## ZnPdNiIn (space group No. 216)
DFT-HSE06 results
density of states within about 0.2 eV of the Fermi level: 0.340 states/eV per atom
mean Fermi velocity: 10.27 10⁵ m/s
shear modulus (Hill average): 22.08 GPa
Young's modulus (Hill average): 62.88 GPa
elastic constant C11: 141.7 GPa
elastic constant C12: 135.2 GPa

## Ru3Ni (space group P-6m2)
DFT (LDA) results
density of states within about 0.2 eV of the Fermi level: 0.924 states/eV per atom
mean Fermi velocity: 4.196 10⁵ m/s

## Sr2Cu2Al (space group No. 71), on the lattice of Sr2Zn2Al
HSE12s results
density of states within about 0.2 eV of the Fermi level: 0.506 states/eV per atom

## SrPtMg2Si (space group No. 107)
r2SCAN+rVV10 results
density of states within about 0.2 eV of the Fermi level: 0.366 states/eV per atom

## Ba3ZnO (space group Pm-3m)
DFT-HSE06 results
density of states within about 0.2 eV of the Fermi level: 0.801 states/eV per atom
shear modulus (Hill average): 10.18 GPa
Young's modulus (Hill average): 27.45 GPa
elastic constant C11: 35.06 GPa
elastic constant C12: 27.92 GPa
elastic constant C44: 19.83 GPa

## TiGe2 (space group No. 70), on the lattice of TiSi2
optPBE-vdW results
density of states within about 0.2 eV of the Fermi level: 0.342 states/eV per atom

## Pb2SnSiAs4 (space group I-4), on the lattice of Cd2SnSiAs4
DFT-r2SCAN results
density of states within about 0.2 eV of the Fermi level: 0.241 states/eV per atom

## Ga3N2As (space group P3m1)
DFT-HSE06 results
density of states within about 0.2 eV of the Fermi level: 0.066 states/eV per atom

## NiSn (space group No. 194), -1.5% uniaxial strain along [0001]
DFT-HSE06 results
density of states within about 0.2 eV of the Fermi level: 0.377 states/eV per atom
mean Fermi velocity: 9.881 10⁵ m/s
energy relative to the unstrained cell: 1.967 meV/atom
uniaxial stress, positive in tension: -2.295 GPa

## HgSnSe (space group No. 67)
r2SCAN+rVV10 results
density of states within about 0.2 eV of the Fermi level: 0.121 states/eV per atom

## Mg3Ir2PdIn3 (space group No. 189)
WC results
density of states within about 0.2 eV of the Fermi level: 0.425 states/eV per atom

## Zr3W3Ge2Si (space group No. 189)
DFT-PBEsol results
density of states within about 0.2 eV of the Fermi level: 0.980 states/eV per atom
shear modulus (Hill average): 90.95 GPa
Young's modulus (Hill average): 235.9 GPa
elastic constant C11: 310.0 GPa
elastic constant C12: 139.5 GPa
elastic constant C13: 149.3 GPa

## FeSi (space group No. 221), at 12 GPa
DFT-HSE06 results
remark: doubtful: the average over energy may be far from the value at the Fermi level itself, and can even change the other way
density of states within about 0.2 eV of the Fermi level: 0.060 states/eV per atom

## LaCaNiCu (space group No. 38)
DFT (LDA) results
density of states within about 0.2 eV of the Fermi level: 0.720 states/eV per atom

## ScGeSe3 (space group No. 36), +1% biaxial strain in the (010) plane
DFT (LDA) results
density of states within about 0.2 eV of the Fermi level: 0.286 states/eV per atom

## CaPdAl6 (space group No. 123), -1.6% biaxial strain in the (001) plane
DFT-HSE06 results
density of states within about 0.2 eV of the Fermi level: 0.254 states/eV per atom
mean in-plane stress, positive in tension: -1.398 GPa